formula & system & functional & remark & segregation energy from a substitutional site in bulk Cu (negative if bound) [eV] \\
\hline
Al impurity in the Σ17 (410)/[001] symmetrical tilt grain boundary of fcc Cu & one Cu atom replaced by solute per 0.79 nm² of GB, 1.9 Å from the boundary plane & r2SCAN meta-GGA & this method missed its lab check & 0.04 \\